- rhombohedral RhLuF$_{6}$ (space group R-3): r2SCAN calculated band gap 2.57 eV
- tetragonal Bi$_{2}$Ba$_{2}$K$_{3}$H (space group I-4m2): r2SCAN density 4.39 g/cm³, energy above competing phases 114 meV/atom, cohesive energy 2.35 eV/atom